First-principles data

Q: What does r2SCAN+U give for monoclinic ZnFeSi2O6 (space group C2/c)?
A: The energy of formation is -2.5 eV per atom.